r²SCAN gives an O atom (bonded to 1 In and 2 Ga; 3.42 Å from the defect) at interstitial H (charge -1; as a hydroxyl; nearest metals Zn at 2.6 Å, In at 2.7 Å, In at 2.7 Å, Ga at 3.0 Å and Ga at 3.3 Å) in a-InGaZnO$_4$ at a low density of 5.24 g/cm³ (remark: such values missed their lab check; a learned potential made the glass; metals trap two of the electrons, and in HSE06 such forms are almost never as stable as charge +1; includes a lasting rearrangement of the glass) a quadrupole coupling C_Q of ¹⁷O of 4.90 MHz and a field-gradient asymmetry η of 0.74.